DFT results

- Ba2ZrGeO6 [P4/mmm]: MS1 theoretical smallest direct gap 3.504 eV
- Zr2Sn [P63/mmc], keeping the Ti2Sn lattice: SevenNet-0 (machine-learned potential) elastic constant C44 33.38 GPa, Poisson's ratio (Hill average) 0.398, longitudinal speed of sound in a polycrystal 5.947 km/s, transverse speed of sound in a polycrystal 2.447 km/s, elastic Debye temperature 311.5 K
- Sr3Fe2CuO8 [Pmmm]: PBEsol density of states within about 0.4 eV of the Fermi level 0.241 states/eV per atom, spin polarisation near the Fermi level -36.95 %, largest spin moment on one atom 2.703 μB
- WCoNi2Ge2 [P4mm]: HISS density of states within about 0.2 eV of the Fermi level 0.198 states/eV per atom, spin polarisation near the Fermi level -42.57 %, largest spin moment on one atom 2.340 μB
- In4NP2As [I-42m]: r2SCAN (remark: doubtful: a label or description may not fit the structure that was computed) energy relative to the Pmm2 order with 29% unlike pairs -22.62 meV/atom
- tetragonal spinel ZnV2O4, 6 GPa: AM05 theoretical band gap 0.0 eV
- VPt3S3Se5 [P3m1]: r2SCAN+D3(BJ) density of states within about 0.4 eV of the Fermi level 0.261 states/eV per atom, spin polarisation near the Fermi level 63.36 %, largest spin moment on one atom 1.521 μB
- Ti2ZrSe2Te4 [P3m1]: r2SCAN-L density of states within about 0.2 eV of the Fermi level 0.539 states/eV per atom
- Ba3Sr5Ti8O24 [P4/mmm], -1.5% equibiaxial strain in (110): PBEsol volume 12 Å³/atom
- C12H4F4Cl2Se2 [P-1], [010] axis strained uniaxially by -1%: HSE06+D3 theoretical smallest direct gap 2.632 eV, energy relative to the unstrained cell 0.213 meV/atom, uniaxial stress, positive in tension -0.545 GPa
- CrMn2Cl6 [C2/m]: PBEsol+DMFT largest lasting moment of a d shell in the paramagnet 4.868 μB, largest instantaneous moment of a d shell 4.881 μB
- Ca4Ir4Si3Ge [R3]: MACE-MPA-0 (machine-learned potential) (remark: without LO-TO splitting) highest zone-center phonon 405 cm-1
- CoPt6Fe5 [Cmmm], 10 GPa: r2SCAN density of states within about 0.4 eV of the Fermi level 0.533 states/eV per atom, spin polarisation near the Fermi level -44.75 %, largest spin moment on one atom 3.235 μB
- C5H4N2O3S2 [P-1]: N12-SX theoretical band gap 3.1 eV
- PtNb2S4Se2 [C2/m], +1.2% biaxial strain in the (010) plane: r2SCAN+D3(BJ) lattice constant a 12.32 Å, lattice constant b 3.298 Å, lattice constant c 10.06 Å, density 5.984 g/cm³, mean distance to the nearest neighbour 2.429 Å, shortest distance from S to its first shell of neighbours 2.328 Å
- FeCo2Pb [Fm-3m], keeping the FeCo2Ga lattice: vdW-DF2 magnetic moment 1.2 μB/atom